Li₃BS₃ (lithium orthothioborate) (space group Pnma), Si_B by r2SCAN with HSE06 band edges → spectral width of the emission at room temperature (e⁻ capture, initial q = +1) 0.64 eV
TiS (titanium(II) sulfide) (space group P6̄m2), Cu in dilute solid solution by r²SCAN (remark: it replaces Ti; with a chemical potential of -1.56 eV for the replaced atom) → dissolution energy from the elemental solute 2.03 eV
wurtzite beryllium selenide (space group P6₃mc), Cu_Be by r2SCAN with HSE06 band edges (remark: further charges may be stable) → acceptor ionization energy (0/-) 1.34 eV, (0/-) CTL below the CBM 2.78 eV
zinc-blende Ge₀.₅Si₀.₅, Sb_Ge by HSE06 (remark: further charges may be stable) → (+/0) CTL above the VBM 1.08 eV, donor ionization energy (+/0) 0.02 eV
(110) HfTi₂Pd₄Sb₄ surface (space group I4̄2m), top layer HfPd₂Sb₂, then Pd by r²SCAN → vacuum work function 4.39 eV
Y₂S₃ (yttrium(III) sulfide) (space group Pnma), Tm_Y, 4c lattice site at (0.01, 0.25, 0.19) in reduced coordinates by r2SCAN with HSE06 band edges → non-4f unpaired-electron count for net charge +1 1, non-4f unpaired-electron count for net charge 0 0.00
β-germanium diselenide, neutral V_Se, 4e site (0.33, 0.61, 0.39), under Se-rich conditions by r2SCAN+rVV10 → formation energy E_f 1.26 eV
sphalerite-type cadmium telluride, Cl_Te-P_Te associate by HSE06 (remark: the host may rearrange around Cl_Te–P_Te(+2); the host may rearrange around P_Te(+1)) → complex binding energy ((Cl_Te–P_Te)²⁺ from Cl_Te⁺ + P_Te⁺, positive = bound) 0.15 eV
BaMn(CO3)2 (space group R-3), (01-12) surface, ending in O over C, O, O and BaMn, from the bulk band edges by r2SCAN+U → E_vac − E_VBM 6.34 eV
AcCl3 (space group P63/m), interstitial Li, in the growth that favours it most by r2SCAN+rVV10 with HSE06 band edges (remark: further charges may be stable) → energy of defect formation with the Fermi level at the gap centre -1.75 eV
Sr₃P₄ (space group Fdd2), Si_P, site multiplicity 16, Wyckoff letter b, coordinates 0.08, 0.5, 1.0 by HSE06 → (+/0) CTL above the VBM 0.40 eV, donor ionization energy (+/0) 1.09 eV, acceptor ionization energy (0/-) 0.84 eV, (0/-) CTL below the CBM 0.65 eV
Fe₇Al₁₂ (space group P1̄), neutral V_Fe, 2i site at (0.25, 0.52, 0.59), Fe-rich conditions by r²SCAN → formation energy E_f 1.15 eV
LiScO₂ (lithium scandate) (space group I4₁/amd), V_Sc by r2SCAN with HSE06 band edges (remark: further charges may be stable) → spectral width of the emission at room temperature (e⁻ capture, initial q = -2) 0.75 eV
La₃CuGeSe₇ (space group P6₃), N_Se, 6c lattice site at (0.1, 0.58, 0.26) in reduced coordinates by HSE06 → (+/-) CTL above the VBM 0.47 eV, (+/-) CTL below the CBM 1.68 eV
C16H15CdClN2O2S (space group P-1), (010) surface, ending in H over H (out of CH), C (out of CH), H, 3 H, H and 3 C, from the bulk band edges by HSE06 → EA 2.74 eV
Mg₄SnSe₆ (space group Cc), Se_Sn, in the growth limit that most favours this defect by r2SCAN+rVV10 with HSE06 band edges → energy of defect formation with the Fermi level at the gap centre 1.36 eV